First-principles data

At the r2SCAN meta-GGA level, Fe2Co2Al intermetallic (R-3m) shows an average Bader volume of Fe of 11.9 Å^3, an average Bader volume of Co of 14.1 Å^3 and an average Bader volume of Al of 6.1 Å^3. According to r²SCAN+rVV10, C7H5F2NO (P21/c) has an average Bader volume of C of 9.4 Å^3, an average Bader volume of H of 4.5 Å^3, an average Bader volume of O of 16.3 Å^3, an average Bader volume of N of 16.5 Å^3 and an average Bader volume of F of 14.7 Å^3. At the r2SCAN meta-GGA level, Sr3Ir2In3 intermetallic (C2/m) shows an average Bader volume of Sr of 21.1 Å^3, an average Bader volume of Ir of 28.3 Å^3 and an average Bader volume of In of 35.6 Å^3. According to r²SCAN+U, calcium manganese oxide (CaMnO2) (R-3m) has an average Bader volume of Ca of 11.0 Å^3, an average Bader volume of Mn of 10.3 Å^3 and an average Bader volume of O of 13.9 Å^3. According to r2SCAN meta-GGA, LiCaSb (Pnma) has an average Bader volume of Li of 3.9 Å^3, an average Bader volume of Ca of 15.5 Å^3 and an average Bader volume of Sb of 54.3 Å^3. According to r2SCAN meta-GGA, Cu2In2TeS3 (C2) has an average Bader volume of Cu of 15.0 Å^3, an average Bader volume of In of 20.2 Å^3, an average Bader volume of Te of 36.6 Å^3 and an average Bader volume of S of 26.4 Å^3. According to r²SCAN+rVV10, InSnBi2 intermetallic (Fm-3m) has an average Bader volume of In of 25.1 Å^3, an average Bader volume of Sn of 27.1 Å^3 and an average Bader volume of Bi of 31.2 Å^3. At the r²SCAN+rVV10 level, SrCa2Zn2Si2 (R-3m) shows an average Bader volume of Sr of 19.7 Å^3, an average Bader volume of Ca of 28.4 Å^3, an average Bader volume of Zn of 22.2 Å^3 and an average Bader volume of Si of 30.6 Å^3.